{"formula": "bare (0001) face of ruthenium", "case": "reaction Hf(NMe2)4 → Hf(NMe2)3* + NMe2* (Hf(NMe2)4 = tetrakis(dimethylamido)hafnium) at a full inhibitor layer of iodoethane (bound by EtI → C2H4* + I* + ½ H2; 2.5 per nm²), less one molecule per cell,, in-plane cell area 1.57 nm², pressure of the gas 10 Pa", "xc": "transition-state theory on r²SCAN+rVV10", "remark": "not checked against measurements; the inhibitors move aside, over an unknown barrier; with estimated vibrations", "log10 of the prefactor of the reaction from the adsorbed state in s⁻¹ at 250 °C": 13.1, "lg(k/s⁻¹) for the reaction starting from the adsorbed state, 250 °C": 7.2}
{"formula": "decomposition of adsorbed SiFCH3 to adsorbed CH3 and adsorbed SiF on the Mo(110) surface", "xc": "RPBE//rev-vdW-DF2", "remark": "not checked against measurements", "ΔE_rxn (species adsorbed separately) [eV]": -0.66}
{"formula": "OH-terminated α-Al2O3(0001) with 15.3 bridging OH nm⁻²", "case": "band of the symmetric C-H stretch of CH3 bonded to Si (3 modes per cell) at the reacting site after the step O-H* + SiMe3(NMe2) → O-SiMe3* + HNMe2, 1.4 nm² supercell", "xc": "rev-vdW-DF2", "remark": "not checked against measurements; the product may have lower forms", "integrated IR absorption intensity per cell, polarised along the surface normal [km/mol]": 11}
{"formula": "InGaZnO4 (amorphous, low density, 5.53 g/cm³)", "case": "Ga atom (neighbours O at 1.83, 1.83 and 1.86 Å; H at 1.63 Å; nearest metal Zn at 3.09 Å; 1.63 Å from the defect) at an O vacancy holding two H (charge 0; as two H on metals; the missing O was bonded to 1 Ga and 2 Zn; nearest metals Zn at 1.7 Å, Ga at 2.2 Å, Zn at 2.6 Å, Zn at 3.3 Å and Ga at 3.7 Å)", "xc": "LAK on r²SCAN geometries", "remark": "such values missed their lab check; a learned potential made the glass; includes a lasting rearrangement of the glass", "C_Q (e²qQ/h) of ⁷¹Ga [MHz]": 7.2, "asymmetry parameter of the nuclear quadrupole interaction": 0.83}
{"formula": "β-Si3N4", "sg": "P63/m", "case": "interstitial Ta, in its lowest form at each charge", "xc": "DD-r²SCAN", "remark": "not checked against measurements", "relaxation volume for q = +1, E_F at the VBM [Å^3]": 3.8, "relaxation volume ΔV_rel of the +1 charge state, Fermi energy at the conduction band edge [Å^3]": 6.0}
{"formula": "Ni(CH3C(O)CHC(CH2)O)(acac) adsorbed on Ni/Si-terminated NiSi(111)", "case": "acac: acetylacetonate", "xc": "rev-vdW-DF2", "remark": "this method missed its lab check; close to its periodic image, so may depend on the cell's size", "ΔE_form (ref. Ni(s), CH4(g), H2O(g), H2(g)) [eV]": 7.43}
{"formula": "dissociative electron attachment to gas-phase WF3(NH2) yielding WF2(NH2)⁻ + F", "xc": "r²SCAN-D4//ωB97X-D3(BJ)", "remark": "not checked against measurements", "thermochemical threshold at 0 K [eV]": 4.63}
{"formula": "ruthenium monoaluminide (RuAl)", "sg": "Pm-3m, cubic", "case": "interstitial He atom (He_i), He dissolved from He gas into its most stable position, adjacent to 2 Ru and 4 Al", "xc": "r²SCAN+rVV10 on rescaled r²SCAN geometries", "remark": "not checked against measurements", "solution energy without ZPE correction [eV]": 4.66, "ZPE-corrected solution energy (ZPE from r2SCAN) [eV]": 4.76}
{"formula": "Ru2Si", "sg": "Pnma, orthorhombic", "case": "missing Si atom (v_Si)", "xc": "RPBE + dilute-defect thermodynamics", "remark": "the same calculation in r2SCAN missed its lab check on diffusion in compounds", "effective formation energy at 300 °C in the stoichiometric crystal [eV]": 2.60, "effective defect formation energy E_f,eff from the local Arrhenius slope of concentration at 300 °C, off-stoichiometric with 0.2 at.% excess Ru [eV]": 1.93, "effective defect formation energy E_f,eff from the local Arrhenius slope of concentration at 300 °C, off-stoichiometric with 0.2 at.% excess Si [eV]": 3.27}
{"formula": "quartz (silicon(IV) oxide)", "sg": "P3_221, trigonal", "case": "C-Ga pair (C_O–Ga_Si), charge -1, spin 1, about C1 symmetry, nucleus: O with 2 Si at 1.61 to 1.62 Å, 2.81 Å from the atom with the most spin", "xc": "HSE", "smallest-magnitude principal value of the ¹⁷O hyperfine tensor [MHz]": -6.71, "¹⁷O A-tensor eigenvalue of intermediate magnitude [MHz]": -7.39, "¹⁷O principal hyperfine coupling constant (largest in magnitude) [MHz]": -14.6, "core-polarization contribution to the ¹⁷O isotropic hyperfine coupling constant [MHz]": 2.02}
{"formula": "gas-phase dissociative ionization e⁻ + iPr-fmd → (CH3)2CHNCNCH(CH3)2⁺ + H + 2 e⁻", "case": "parent molecule: the neutral radical of the N,N'-diisopropylformamidinato ligand", "xc": "r²SCAN-D4//ωB97X-D3(BJ)", "remark": "not checked against measurements", "thermochemical threshold at 0 K [eV]": 9.58}
{"formula": "rutile tin(IV) oxide", "sg": "P4_2/mnm, tetragonal", "case": "interstitial Ag atom (Ag_i), Δμ_i = 0 for all elements, relative to the elemental phases", "xc": "HSE", "remark": "a lower state may be missing; not checked against measurements", "ΔH_f (E_F = E_VBM + E_g/2) [eV]": 3.41, "favored charge state for the Fermi level at the gap center [e]": 1, "formation energy at the VBM for charge state +3 [eV]": 0.39, "formation energy at the VBM for charge state +2 [eV]": 0.72, "formation energy at the VBM for charge state +1 [eV]": 1.98}
{"formula": "perovskite-type SrZrO3", "case": "single-domain P21/c phase at 0 K, (111) thin film with +2% in-plane biaxial strain, axes a_pc ≤ b_pc ≤ c_pc, strain held fixed", "xc": "LDA", "remark": "not checked against measurements", "average static dielectric constant": 36.8, "out-of-plane ε(0)": 33.3, "zero-frequency relative permittivity along a": 34.8, "static ε_r along b": 34.8, "static permittivity ε_c": 40.9}
{"formula": "bare TiN(100)", "case": "reaction Mo(PhEt)2 → Mo(PhEt)* + PhEt* (Mo(PhEt)2 = bis(ethylbenzene)molybdenum) at a full inhibitor layer of butanethiol (bound by BuSH → C4H9S* + ½ H2; 5.6 per nm²), less one molecule per cell,, 1.78 nm² cell", "xc": "optB88-vdW//r²SCAN+rVV10", "remark": "not checked against measurements; from a constrained structure, not a true saddle; its electronic state is in doubt; the inhibitors move aside, over an unknown barrier; the reference layer relaxed to a lower form", "ΔE‡ (from the adsorbed state) [eV]": 8.34}
{"formula": "gas-phase dissociative ionization e⁻ + 1,3-C4H6 → CH2CHCCH2⁺ + H + 2 e⁻", "case": "parent molecule: 1,3-butadiene", "xc": "ωB97M-V//ωB97X-D3(BJ)", "thermochemical threshold at 0 K [eV]": 11.61}
{"formula": "the second transition state in the aqueous cleavage of the Ge-Si bond of Ge(SiH3)(OH)2-SiH3 (a cluster model of SiGe) by F⁻", "case": "no further explicit waters, etchant at 1 mol/L, associative path; at this point: Ge-Si breaks", "xc": "B3LYP-D4/C-PCM", "internuclear distance of the scissile Ge–Si bond to the leaving group [angstrom]": 3.694, "magnitude of the unstable-mode frequency [cm⁻¹]": 42}
{"formula": "non-crystalline In–Ga–Zn oxide with [In]:[Ga]:[Zn] = 5:1:6", "case": "O atom (bonded to 2 In and 1 Zn; to 2 In and 2 Zn without the defect; 3.36 Å from the defect) at an O vacancy (charge 0; the missing O was bonded to 1 In and 3 Zn; nearest metals In at 1.5 Å, Zn at 1.5 Å, Zn at 2.4 Å, Zn at 2.9 Å and In at 3.5 Å)", "xc": "r²SCAN", "remark": "such values missed their lab check; a learned potential made the glass; it may ionize in a larger cell", "C_Q(¹⁷O) [MHz]": 2.80, "asymmetry parameter of the nuclear quadrupole interaction": 0.07}
{"formula": "interstitial O in amorphous In-Ga-Zn oxide (In:Ga:Zn = 1:2:1)", "case": "charge -1, with O bonded to Ga at 1.85 Å, Ga at 1.86 Å, Ga at 1.89 Å", "xc": "r²SCAN", "remark": "a learned potential made the glass", "q_Bader of that O [e]": -1.25}
{"formula": "Σ31 (651)[-111] symmetric tilt grain boundary in bcc Fe", "xc": "r²SCAN", "remark": "not checked against measurements; r2SCAN probably overstates its magnetism; may depend on the cell's size", "work of separation W_sep to relaxed, clean crystal surfaces [J m-2]": 4.08}
{"formula": "first transition state in the aqueous oxidation of the Si-Si bond of Si(OSiH3)(SiH3)(OH)-SiH3 (a cluster model of silicon with oxygen) by HO2⁻", "case": "3 further explicit waters, etchant at 1 mol/L, multistep oxidation; at this point: Si-O forms", "xc": "ωB97M-V/SMD//B3LYP-D4", "Wiberg index of the scissile Si–Si bond to the leaving group": 0.91, "IAO atomic charge at the Si centre [e]": 1.09, "partial charge on the leaving silicon from intrinsic atomic orbital analysis [e]": 0.30, "WBI of the forming Si–O bond": 0.21}
{"formula": "4H polytype of CaZrO3", "case": "space group P31c, zero stress", "xc": "r²SCAN+rVV10", "remark": "not checked against measurements; the 4H hexagonal cell's phonons weren't tested", "⟨Ca–X⟩ bond length [angstrom]": 2.367, "ECoN(Ca)": 5.3, "⟨Zr–X⟩ bond length [angstrom]": 2.101, "ECoN(Zr)": 5.8}
{"formula": "wurtzite gallium mononitride", "sg": "P6_3mc, hexagonal", "case": "Ag replacing Ga (Ag_Ga)", "xc": "HSE", "300 K emission peak width (FWHM) for capture of a CBM electron by the -1 charge state [eV]": 0.43}
{"formula": "H2S adsorbed on 4H-SiC(0001), with one H on each top Si atom", "case": "coverage 1.02 per nm², intact", "xc": "CCSD(T)-corrected RPA+rSE//r²SCAN+rVV10", "remark": "not checked against measurements", "binding energy to the surface (negative if bound) [eV]": -0.11}
{"formula": "aqueous reaction CH3C(O)OOH + H15FSi10 (SMILES F[SiH]1[SiH]2[SiH2][SiH]3[SiH2][SiH]([SiH2]2)[SiH2][SiH]1[SiH2]3) → CH3COOH + H15FOSi10 (SMILES F[SiH]1O[SiH]2[SiH2][SiH]3[SiH2][SiH]([SiH2]2)[SiH2][SiH]1[SiH2]3)", "case": "un-ionized molecules at 1 M in pure water, without explicit solvation", "xc": "ωB97M-V/SMD//B3LYP-D4", "remark": "checked against only a few measurements", "reaction free energy at 25 °C [kJ mol⁻¹]": -503.6, "electronic reaction energy [kJ mol⁻¹]": -509.7}
{"formula": "Si(OSiH3)2(GeH3)-GeH3 + CH3C(O)OOH reaction in water (Si–Ge bond oxidation, cluster model of SiGe under native oxide)", "case": "microsolvated by 3 additional H2O, c(etchant) = 1 mol/L, oxidation in multiple steps", "xc": "ωB97M-V/SMD//B3LYP-D4", "remark": "this method missed its lab check", "reactant complex (RC) electronic energy relative to infinitely separated reactants [kJ mol⁻¹]": -39.2, "ΔE_elec of TS1 (Si–O formation, H transfer) vs. separated reactants [kJ mol⁻¹]": -2.6, "electronic energy ΔE of the addition intermediate referenced to the free reactants [kJ mol⁻¹]": -6.8, "electronic energy of the second transition state relative to the separated reactants (Ge-O forms, Si-Ge breaks, O-O breaks and 2 H transfers) [kJ/mol]": 14.3, "electronic energy of the post-reaction complex with respect to the separated reactants [kJ mol⁻¹]": -528.5}
{"formula": "bare (110) face of tungsten", "case": "WCl5 adsorbed on a full inhibitor layer of (dimethylamino)trimethylsilane (bound by SiMe3(NMe2) → SiC5H14N* + ½ H2; 2.0 per nm²), less one molecule per cell,, in-plane cell area 1.48 nm², pressure of the gas 10 Pa", "xc": "transition-state theory on optB88-vdW//r²SCAN+rVV10", "remark": "not checked against measurements; with estimated vibrations", "lg θ_eq for molecular adsorption at 400 °C, with no reactions considered": 0.0}
{"formula": "isolated Br⁰–I⁰ atom pair", "case": "spin-polarized (unrestricted), lowest state found", "xc": "scalar-relativistic r²SCAN", "2M_S at R = 0.7 Å": 0.00, "2M_S at R = 0.8 Å": 0.00, "2M_S at R = 0.9 Å": 0.00, "2M_S at R = 1 Å": 0.00, "2M_S at R = 1.1 Å": 0.00, "2M_S at R = 1.2 Å": 0.00}
{"formula": "breakup of surface-bound I2 into 2 adsorbed I on NiSi2(111) terminated by Si", "xc": "r²SCAN+rVV10//rev-vdW-DF2", "remark": "not checked against measurements", "ΔE_rxn (species adsorbed separately) [eV]": -2.14}
{"formula": "polar orthorhombic (Pca21) ZrO2 with Pb on 3.12% of the cation sites and compensating vacancies on 1.56% of the O sites", "case": "stress-free, one quasi-random Zr31PbO63 cell", "xc": "r²SCAN+rVV10", "ECN of Pb": 5.9, "mean interatomic distance from Pb to its bonded neighbors [angstrom]": 2.425, "ECN of Zr": 6.6, "mean interatomic distance from Zr to its bonded neighbors [angstrom]": 2.143, "ECN of O": 3.4, "mean interatomic distance from O to its bonded neighbors [angstrom]": 2.145}
{"formula": "zirconium(IV) oxide (ZrO2)", "sg": "P4_2/nmc, tetragonal", "case": "interstitial Ag atom (Ag_i)", "xc": "r²SCAN with HSE06 band edges", "remark": "a lower state may be missing; less sure for a partly filled d or f shell; the host's gap may be too narrow", "E(+1/-1) - E_VBM [eV]": 5.05, "E_CBM - E(+1/-1) [eV]": 0.66}
{"formula": "Td-niobium iridium tetratelluride", "case": "r2SCAN-relaxed structure, a < b < c", "xc": "r²SCAN with spin–orbit coupling + Boltzmann transport with a constant mean free path", "remark": "not checked against measurements; without dispersion, so weakly bound layers or chains may lie too far apart; its Fermi surface is small, so slight doping could change this greatly", "orbital magnetoresistance with the field perpendicular to the current (three-axis average, field × mean free path = 100 T nm) [%]": 4.7, "orbital magnetoresistance with the field perpendicular to the current (three-axis average, field × mean free path = 1000 T nm) [%]": 130, "longitudinal orbital magnetoresistance Δρ/ρ at Bℓ = 100 T nm, averaged over three axes [%]": 1.4, "longitudinal orbital magnetoresistance Δρ/ρ at Bℓ = 1000 T nm, averaged over three axes [%]": 13}
{"formula": "reaction AlH(N(CH3)2)* → Al(N(CH3)2)* + H* on Al-terminated θ-CuAl2(001)", "xc": "optB88-vdW//rev-vdW-DF2", "remark": "the same calculation in rev-vdW-DF2 missed its lab check", "forward activation barrier from the adsorbed reactant [eV]": 0.87}